Computed values

Calculations on wurtzite ZnSe (P63mc) with HSE06@PBE yield a computed band gap of 2.40 eV. Experiment gives it a band gap of 2.8 eV (wurtzite, 0 K, direct).

Calculations on Ni2GeSi (Pmn21, orthorhombic) with SevenNet-l3i5 (machine-learned potential) yield a shear modulus (Hill average) of 45.73 GPa and a Young's modulus (Hill average) of 125.1 GPa.

With PBEsol, we obtain for Sn7Si (P-43m) a computed band gap of 0.00 eV.

Calculations on HfSnS2Se2 (P3m1, trigonal) (-1.5% biaxial strain in the (0001) plane) with PET-MAD-S 1.6+D3(BJ) (machine-learned potential) yield a volume of 23.9 Å³ per atom.